Simulation summary

Formula; Space group; Case; Theory; Remark; Result
amorphous In-Ga-Zn oxide (In:Ga:Zn = 2:1:1); -; "Zn atom (bonded to 4 O; 3.31 Å from the defect) at interstitial H (charge -1; as H on metal; nearest metals In at 1.8 Å, In at 2.1 Å, In at 2.8 Å, Ga at 3.1 Å and In at 3.2 Å)"; r2SCAN meta-GGA; "not checked against measurements; a learned potential made the glass; usually not the lowest form at this charge; without the cell's charged background, about 0.2 eV higher per unit of positive charge; with the core hole its sign may differ"; "ΔEB(Zn 1s, initial state) with respect to the pristine-film Zn average 0.02 eV; initial-state Zn 1s core-level shift (CLS) from the same atom's binding energy in the pristine structure -0.31 eV"
β-Ga2O3; C2/m; vacancy–Li defect pair (V_O–Li_Ga), charge +1, spin 1/2, on the Ga site with 4 O at a mean 1.84 Å and the O site with 3 Ga at a mean 1.91 Å, about C1 symmetry, nucleus: Ga with 4 O at 1.83 to 1.86 Å, 3.32 Å from the atom with the most spin; DD-PBE0 on HSE06 geometries; -; "⁶⁹Ga quadrupolar coupling constant CQ 16.7 MHz; atomic spin population (Voronoi partitioning) -0.002 electrons"
Al1 N1; -; Ga–B defect pair (Ga_Al–B_Al), charge +1, spin 1/2, about C1 symmetry, nucleus: Al with 4 N at 1.87 to 1.90 Å, 1.9 Å from the atom with the most spin; r2SCAN on HSE06 geometries; -; "²⁷Al quadrupolar coupling constant 5.24 MHz; atomic spin population (Voronoi partitioning) 0.000 electrons"
system of one F atom and an unsupported 1H-WSe2 monolayer with one vacant Se site in its upper face; -; at the transition state for passing through; RPBE-D3(0) on r2SCAN+rVV10 geometries; bonds of the sheet break open; total spin magnetic moment 1 Bohr magnetons
C1 Ta1; Fm-3m; lanthanum impurity atoms dissolved, rich limits set by the pure elements or spontaneous vacancies, ignoring other compounds; optB86b-vdW on r2SCAN geometries; the same calculation in r2SCAN missed its lab check; "Q (V_Ta mechanism, equilibrium, Ta-rich, from the most stable site) 8.09 eV; activation energy for Ta-vacancy-mediated diffusion at equilibrium under C-rich conditions, referenced to the most stable site 7.49 eV"
C; Fd-3m; substitutional Mg, neutral, 2 unpaired electrons, 1e20 defects/cm³; HSE06 (partly with r2SCAN force constants) + T-matrix and Boltzmann transport; "the same calculation in r2SCAN missed its lab check; leaves out scattering by the defect's spin or reorientation; rough, as its spin state depends on the k-points; rough, as a distortion around the defect is nearly unstable"; "reduction in lattice thermal conductivity at 300 K 88 %; thermal resistivity increment ΔW (300 K) 2.8 m K/kW"
reaction Ir(C2H4)2(Cp)* → Ir(C2H4)(Cp)* + C2H4* on Ir(111) precovered with 5.6 CO per nm²; -; 1.61 nm² cell; harmonic transition-state theory on RPBE//rev-vdW-DF2; "DFT didn't follow the whole path; may be too fast, as any rise to the separated fragments isn't counted; the reactant is unbound in this method, so this means little"; "log10 of the forward rate coefficient in s⁻¹ at 200 °C -16.3; log10 of the forward rate coefficient in s⁻¹ at 300 °C -11.4; log10 of the forward rate coefficient in s⁻¹ at 400 °C -8.0"
Se1 Zn1; -; In–Cl defect pair (In_Zn–Cl_Se), in its lowest form at each charge; r2SCAN meta-GGA; not checked against measurements; "algebraically smallest eigenvalue of Pij, the elastic dipole tensor, in the 0 charge state (positive if the crystal expands) -0.6 eV; second-largest principal component of the elastic dipole tensor for charge state 0 (positive if the defect expands the lattice) 6.8 eV; largest principal value of the elastic dipole tensor in charge state 0 (positive for lattice expansion) 8.4 eV"
orthorhombic (Pca2_1) Hf0.5Zr0.5O2(001) ferroelectric capacitor with Ta-terminated TaN(111) electrodes at zero bias; -; 8 cation planes thick, ordered alloy, rock-salt TaN strained to fit the film, abrupt single-domain model, polarization counted from cubic fluorite, with 1/2 F added for each outermost cation at its top interface; RPBE on r2SCAN+rVV10 geometries; "not checked against measurements; an electrode reconstructed"; "Δ[(φn,top + φn,bottom)/2] between polarization states (up − down) -0.59 eV; energy of the up-polarized state relative to the down-polarized state -0.06 J/m^2"
elementary step Si2Cl6* → 2 SiCl3* on a CoSi(100) slab exposing both Co and Si and precovered with 3.4 CO/nm²; -; 1.17 nm² cell; RPBE//rev-vdW-DF2; "only an estimate, as no saddle converged; the reactant is unbound in this method, so this means little"; transition-state energy relative to the adsorbed reactant 1.10 eV
the reaction Ru(acac)2(CO)2* → Ru(acac)(CO)2* + acac* on Al-terminated RuAl(100) precovered with 1.9 acac per nm²; -; 1.61 nm² cell, acac: acetylacetonate; r2SCAN+rVV10//rev-vdW-DF2; "the same calculation in rev-vdW-DF2 missed its lab check on clean surfaces' barriers; an adsorbed state may be short-lived; the barrier may be far too high, as the path may not begin at the reactant's lowest pose"; transition-state energy relative to the adsorbed reactant 1.32 eV
H atom on the mixed Ni/Si-terminated NiSi(111) surface carrying 7.8 extra Ni per nm²; -; 1.16 nm² cell; r2SCAN+rVV10//rev-vdW-DF2; the same calculation in rev-vdW-DF2 missed its lab check on clean surfaces; "formation energy relative to H2(g) -0.80 eV; adsorption energy penalty vs. the clean surface (positive = weaker binding) -0.05 eV"
amorphous In-Zn mixed oxide with a molar In-to-Zn ratio of 5:1; -; "O atom (bonded to 4 In; 3.91 Å from the defect) at interstitial H (charge -1; as a hydroxyl; nearest metals In at 2.5 Å, In at 2.5 Å, In at 2.6 Å, In at 2.9 Å and In at 2.9 Å)"; r2SCAN meta-GGA; "such values missed their lab check; a learned potential made the glass; the structure isn't a minimum in HSE06; it may ionize in a larger cell; metals trap two of the electrons, and in HSE06 such forms are almost never as stable as charge +1; includes a lasting rearrangement of the glass"; "¹⁷O quadrupolar coupling constant C_Q 2.42 MHz; EFG asymmetry parameter η 0.84"
TiCl4 adsorbed on Al-terminated γ-TiAl(110) precovered with 8.8 H per nm²; -; 1.37 nm² cell; r2SCAN+rVV10//rev-vdW-DF2; "the same calculation in rev-vdW-DF2 missed its lab check on clean surfaces; the energy of spin polarization is rev-vdW-DF2's; the slab's lower magnetic state isn't used"; "adsorption energy, with more negative values meaning stronger binding -2.58 eV; adsorption energy penalty vs. the clean surface (positive = weaker binding) 0.05 eV"
CH2CH2OH coadsorbed with EtCp on Rh(111) (EtCp preadsorbed at 1.9 nm⁻²); -; 1.57 nm² cell; optB88-vdW//rev-vdW-DF2; "the same calculation in rev-vdW-DF2 missed its lab check on clean surfaces; the clean surface's cell may differ in width"; adsorption energy penalty vs. the clean surface (positive = weaker binding) 0.13 eV
V_O + H near the Al2O3/GaN(0001) interface; -; 1.1 Å into the amorphous Al2O3 from interface 1, the Ga face, (0001), of GaN against Al2O3; HSE06 hybrid DFT; "one site in one model; includes a wider rearrangement of the stack; a lower structure may be missing; the passivant doesn't stay bonded at the defect; not checked against measurements"; H dissociation energy to an interstitial site 5.1 Å into a-Al2O3, EF at the GaN VBM (positive if bound) -1.39 eV
C2 Si1 Ti3; P6_3/mmc; Sn replacing Ti, the lowest of the inequivalent sites; r2SCAN meta-GGA; -; "Sn Bader charge 0.98 e; Sn magnetic moment 0 Bohr magnetons; trace of the relaxation volume tensor 6.2 Å³; shortest tin-carbon distance 2.32 angstrom; shortest tin-silicon distance 2.79 angstrom"
pristine m-ZrO2(-111); -; ordered monolayer of the thiol C11H25NS (R-SH → RS* + H*, R = 11-aminoundecyl, H* on a surface anion), 4.51 molecules per nm², 2 per cell; optB88-vdW on rev-vdW-DF2 geometries; "this kind of calculation missed its lab check; such changes were mostly too negative; protons moved, so the layer isn't quite the equation's product"; ΔΦ (vacuum level shift, no band bending) -0.29 eV
a-SiO2 (4.1 OH/nm²); -; "reaction O-H* + O-In(OH)2* → (O)2In(OH)* + H2O (condensation; following O-H* + InMe3 → O-InMe2* + CH4 and then O-InMe2* + H2O → O-InMe(OH)* + CH4 and then O-InMe(OH)* + H2O → O-In(OH)2* + CH4; the grafted In is bonded to one O and one OH of the surface), 1.45 nm² cell"; HSE06-D3(BJ)//r2SCAN+rVV10; one patch of a glass that a learned potential made; lowest unoccupied orbital energy of the slab on the vacuum scale after the step, once any gaseous product has left -3.01 eV
Sn on Ga's site near the interface of amorphous Al2O3 on amorphous InGa3Zn2O8; -; 0.7 Å into the amorphous InGa3Zn2O8 from interface 1, at a site bonded to 4 O; r2SCAN meta-GGA; "one site in one model; one charge is only metastable; the glass itself may hold the carrier; the same calculation in HSE06 missed its lab check"; thermodynamic charge-state transition energy (+1/0) measured from the valence band top of amorphous InGa3Zn2O8 2.33 eV
cubic In2O3; -; Ti–C defect pair (Ti_In–C_O), in its lowest form at each charge; HSE06 hybrid DFT; "the supercell may bias an open shell's anisotropy; not checked against measurements"; "formation energy relative to the unstrained crystal at -1.5% hydrostatic volume strain, charge +2, Fermi energy at the valence band edge 4 meV; formation energy relative to the unstrained crystal at +1.5% hydrostatic volume strain, charge +2, Fermi energy at the valence band edge -10 meV; change in defect formation energy at -2% biaxial strain in the (001) plane, most favorable orientation, charge state +2, Fermi level at the VBM -121 meV; change in defect formation energy at +2% biaxial strain in the (001) plane, most favorable orientation, charge state +2, Fermi level at the VBM -80 meV; strain-induced shift in formation energy for the lowest-energy defect orientation, uniaxial stress along [110], -1% strain, q = +2, EF = E_VBM -32 meV; strain-induced shift in formation energy for the lowest-energy defect orientation, uniaxial stress along [110], +1% strain, q = +2, EF = E_VBM -25 meV"
TiN(001)–amorphous Al2O3–TiN(001) junction; -; "Ti atom (bonded to 5 N at 2.03 to 2.14 Å and 1 O at 2.21 Å; bonded to the added O; 4.2 Å into the electrode from the electrode's outer plane) at O on N's site (4.2 Å into the electrode from the electrode's outer plane) in a stack"; PBEsol ΔSCF on r2SCAN geometries; "atoms' shifts narrowly missed their lab check; one small model of the interface; the stack has a lower, rebuilt form"; "Ti 2p chemical shift relative to the same atom in the absence of the defect -0.02 eV; Ti 2p core-level shift in the initial-state approximation, with respect to the same atom in the absence of the defect 0.04 eV; final-state term of ΔEB(Ti 2p) relative to the same atom in the defect-free model -0.06 eV"
Pd1 Si1; Pnma; freestanding nanowire (growth direction [001], diameter 0.93 nm), 28 atoms per repeat, as Pd14Si14; r2SCAN meta-GGA; partly reconstructed from the ideal cut; "mean change in bond length after relaxation, relative to the as-cut structure -1.0 %; maximum internuclear distance across the wire 8.2 angstrom"
Sr adatom on free-standing O-doped 1H-MoTe2 monolayer (one upper-face Te replaced by O); -; where it lands from above; r2SCAN+rVV10; -; "net Bader charge of Sr 1.55 e; Hirshfeld spin population of Sr, N↑ − N↓ 0.00 Bohr magnetons; total magnetic moment 0.0 Bohr magnetons; distance of closest approach between Sr and O atoms 2.21 angstrom; distance of closest approach between Sr and Te atoms 3.37 angstrom; distance of closest approach between Sr and Mo atoms 3.54 angstrom"